Si–Ge bond cleavage in Si(GeH3)2(OH)-GeH3 (a cluster model of SiGe) by aqueous F⁻ in the presence of NH4⁺, 3 further explicit waters, etchant at 1 mol/L, its parts already together, associative path | ωB97M-V/C-PCM//B3LYP-D4 (remark: this method missed its lab check; the vibrations don't confirm a saddle) | Gibbs energy of the first transition state relative to the separated reactants (Si-F forms, 25 °C) 46.3 kJ/mol
Y–O bond cleavage by F⁻ in the yttrium silicate cluster model Y(OH)2(H2O)-OSi(OH)3 in aqueous solution, 3 further explicit waters, etchant at 1 mol/L, a path on which the metal first binds the new group | ωB97M-V/SMD//B3LYP-D4 (remark: this method missed its lab check; the metal has fewer neighbors than in many solids, so may react far more easily than its film; the metal may hold too few waters; ωB97M-V's barriers on metals are below measured ones; forms with a further bridge, which can be much lower, were left out) | Gibbs energy barrier at 25 °C (largest rise from the reactants or any minimum reached first) 33.6 kJ/mol | log10 of the Eyring rate per bond in s⁻¹ (25 °C, 1 mol/L of etchant) 6.9
reaction Mo((CH3)3CNH)((CH3)3CN)N* → Mo((CH3)3CN)2N* + H* on Mo/N-terminated β-Mo2N(001) | r2SCAN+rVV10//rev-vdW-DF2 (remark: the same calculation in rev-vdW-DF2 missed its lab check; the program warned about an electronic state; the barrier may be far too high, as the path may not begin at the reactant's lowest pose) | activation barrier from the adsorbed reactant 1.25 eV
hexagonal 2H-MoTe2 (P63/mmc) with Te sites 1% occupied by I (2.6×10²⁰ dopants/cm³), bulk layered crystal, periodic array of neutral dopants, at the undoped r2SCAN+rVV10 lattice, no spin-orbit coupling | r2SCAN on r2SCAN+rVV10 geometries (remark: not checked against measurements) | energy of the conduction valley at K relative to the band edge (undoped host) 0.138 eV | change on doping in the energy of the conduction valley at K relative to the band edge 0.010 eV | depth of the valence valley at K below the valence band edge (undoped host) 0.071 eV | change on doping in the depth of the valence valley at K below the valence band edge -0.005 eV
amorphous indium gallium zinc oxide with an atomic ratio of In:Ga:Zn = 1:2:1, O atom (neighbours Ga at 1.94 Å (which has 5 O), Ga at 1.98 Å (5 O), Zn at 1.99 Å (4 O), Zn at 2.48 Å (4 O); 2.53 Å from the defect) at an O vacancy (charge 0; the missing O was bonded to 1 In and 2 Zn; nearest metals Zn at 1.6 Å, In at 1.6 Å, Zn at 1.9 Å, Ga at 3.4 Å and Ga at 3.6 Å), 1 eV broadening, energy scale calibrated to ZnO's measured peak | r2SCAN with a full core hole (remark: not checked against measurements; a learned potential made the glass) | peak cross-section of the O K-edge absorption (1st of 4 peaks) 1.04 Mb | peak cross-section of the O K-edge absorption (2nd of 4 peaks) 1.09 Mb | peak cross-section of the O K-edge absorption (3rd of 4 peaks) 0.55 Mb | peak cross-section of the O K-edge absorption (4th of 4 peaks) 0.50 Mb
silyl-transfer reaction RhCl(CO)2 + SiHCl3 → Rh(SiCl3)(CO)2 + HCl in the gas phase | ωB97X-D3(BJ) (remark: an atom bridges the metal and another atom in the product) | Rh-Si distance (new bond in the first product) 2.24 Å | Rh-Si Mayer bond order (new bond in the first product) 0.88 | Hirshfeld charge on the Rh in the first product 0.06 e
α-cristobalite SiO2(101) with 4.9 single silanols per nm², after replacing 1.2 OH per nm² by Cl, 1.63 nm² cell | rev-vdW-DF2//r2SCAN+rVV10 | shift of the vacuum level from the unmodified surface (against the potential deep in the slab) 0.16 eV
Co/Ir(111) (single adatom, B step, triangular microfacet) | r2SCAN+rVV10 | distance to the nearest Ir atom (at the step's foot) 2.45 Å | Bader charge (at the step's foot) 0.52 e | magnitude of its Hirshfeld spin moment (at the step's foot) 2.25 μB
the reaction CH3CH2OH* → CH2CH2OH* + H* on Mo(110) precovered with 1.7 PhEt per nm², 1.75 nm² cell, PhEt: ethylbenzene | harmonic transition-state theory on r2SCAN+rVV10//rev-vdW-DF2 (remark: the same calculation in rev-vdW-DF2 missed its lab check on clean surfaces' barriers; the search may have missed a lower arrangement of the layer; any barrier to entering the layer is left out) | log10 of the reaction probability per collision from the gas (300 °C, if the layer doesn't block it) -2.5
reaction CH4* → CH3* + H* on Si-terminated C54-TiSi2(111) precovered with 10.3 CH3 per nm², 1.36 nm² cell | optB88-vdW//rev-vdW-DF2 (remark: the same calculation in rev-vdW-DF2 missed its lab check on clean surfaces' barriers; the layer has a lower arrangement that the search missed; the barrier may be too high, as the path starts above the reactants' lowest state; the surface itself rearranges; counts from the reactant's rearranged layer; the top may be too high, as its layer is in a higher form than the reactant's; may include a further rebuilding of the surface) | energy of the transition state relative to the gas-phase reactant 2.89 eV | energy of the transition state less that on the clean surface, both relative to the gas 1.60 eV
freestanding (101)-oriented ZrO2 thin film 8 cation layers thick, cut from the ferroelectric orthorhombic Pca2_1 phase, polar axis c, at -1.5% biaxial strain, with 1 × (OH⁻ added on the positive face and H⁺ added on the negative face) per 36 Å² cell | HSE06 on r2SCAN+rVV10 geometries (remark: not checked against measurements; the bare film is only metastable; sensitive to the arrangement of H) | change in ionisation energy from the bare film (from the bulk band edge, mean of both faces) -0.40 eV
dissociation step *Hf(NH2)F3 → *HfF3 + *NH2 on the (100) facet of HfN terminated by both Hf and N | harmonic transition-state theory on RPBE//rev-vdW-DF2 | log10 of the forward rate constant in s⁻¹ (200 °C) 3.5 | log10 of the forward rate constant in s⁻¹ (300 °C) 5.3 | log10 of the forward rate constant in s⁻¹ (400 °C) 6.5 | log10 of the backward rate constant in s⁻¹ (300 °C, per site at unit coverages) 10.8
titanium(III) nitride [Fm-3m, cubic], suspended 1.6 nm diameter [100]-oriented nanowire, 90 atoms per repeat, as Ti45N45 | DFT (r2SCAN) | mean change in bond length on relaxing from the ideal cut -0.5 % | largest distance between nuclei across the wire 15.3 Å
Co at the coincidence boundary between Mo (110) and Ru (0001), substituting on the most compressed Mo site, one solute atom per 1.05 nm², matched at 15:16 surface cells, rotated by 24.7°, Ru strained by 3% and 0.9% | DFT (r2SCAN) (remark: not checked against measurements; an idealized interface, with no sites tried inside the Ru) | segregation energy from a substitutional site in bulk Mo (negative if bound) -0.18 eV
alpha-aluminum(III) oxide [R-3c, rhombohedral], Ga–Zn defect pair (Ga_{Al}–Zn_{Al}), charge -1, atom: Zn with 6 O at 1.94 to 2.19 Å, part of the defect | DFT (r2SCAN) | Bader charge of Zn (ground state) 1.35 e
amorphous indium gallium zinc oxide with an atomic ratio of In:Ga:Zn = 5:1:6, O atom (bonded to 1 In and 3 Zn; 2.73 Å from the defect) at an O vacancy (charge +2; the missing O was bonded to 4 Zn; nearest metals Zn at 2.5 Å, Zn at 2.6 Å, Zn at 2.6 Å, Zn at 2.9 Å and Zn at 3.0 Å) | DFT (r2SCAN) (remark: not checked against measurements; a learned potential made the glass; without the cell's charged background, about 0.2 eV higher per unit of positive charge; with the core hole its sign may differ) | initial-state O 1s binding-energy shift (relative to its element's mean in the defect-free film) -0.05 eV | initial-state O 1s binding-energy shift (relative to the same atom without the defect) 0.21 eV